At the r2SCAN+rVV10 level, the monoclinic Pb15CoS48 (1 0 -1) surface [Cm] shows a surface energy of 0.24 J/m2.
At the r2SCAN level, the tetragonal Cs3W2N5 (1 2 1) surface [I41] (remark: may be polar) shows a surface energy of 0.73 J/m2.
According to r2SCAN, the hexagonal GdCuIn (21-31) surface [P-62m] has a surface energy of 1.24 J/m2.
At the r2SCAN+rVV10 level, the (010) surface of Ti3CuO [Cmcm] shows a surface energy of 2.30 J/m2.
According to r2SCAN+rVV10, the orthorhombic KGe3Te4 (2 2 1) surface [Cmmm] (remark: perhaps lowered by a distortion) has a surface energy of 0.18 J/m2.
According to r2SCAN, the orthorhombic MoAlGe (0 1 1) surface [F222] has a surface energy of 1.94 J/m2.
At the r2SCAN level, the (100) surface of MgGa2SnN4 [Pmn21] shows a surface energy of 1.80 J/m2.
According to r2SCAN, the orthorhombic Sc5Te3 (1 0 0) surface [Pnma] has a surface energy of 0.82 J/m2.
According to r2SCAN+rVV10, the trigonal TlPt2S3 (0001) surface [P-3m1] has a surface energy of 0.24 J/m2.
According to r2SCAN, the tetragonal HfCu2 (1 1 2) surface [I4/mmm] has a surface energy of 2.00 J/m2.
According to r2SCAN, the orthorhombic SrIrGa3 (1 1 1) surface [Cmcm] has a surface energy of 1.04 J/m2.
According to r2SCAN, the (100) surface of MgB4 [Pnma] has a surface energy of 1.90 J/m2.
At the r2SCAN+rVV10 level, the (110) surface of YNi2Ga [Pnma] (no spin) shows a surface energy of 1.77 J/m2.
At the r2SCAN level, the (105) surface of Sr3Cu2Sc2O5S2 [I4/mmm] shows a surface energy of 0.85 J/m2.
According to r2SCAN+rVV10, the cubic CdZn3S4 (3 3 1) surface [P-43m] (remark: may be polar) has a surface energy of 0.82 J/m2.
At the r2SCAN+rVV10 level, the tetragonal Ti2MoPd (1 0 3) surface [P4/mmm] shows a surface energy of 2.56 J/m2.